Computed values

Q: What does DFT-r2SCAN give for Ra2YMoO6 (space group Fm-3m) (-1.5% biaxial strain in the (001) plane)?
A: The calculated electronic band gap is 0.00 eV.

Task: estimate the LAK result for WPtRu (space group P4/nmm).
Answer: calculated electronic band gap 0.00 eV